First-principles data

| compound | space group | theory | theoretical density [g/cm3] | signed distance to the hull of all other phases (positive above) [meV per atom] | cohesive energy per atom [eV atom⁻¹] | DOS(E_F) [per eV per atom] |
|---|---|---|---|---|---|---|
| Nb5Ge3B | P63/mcm | DFT (r2SCAN) | 8.33 | -9 | 6.19 | 0.49 |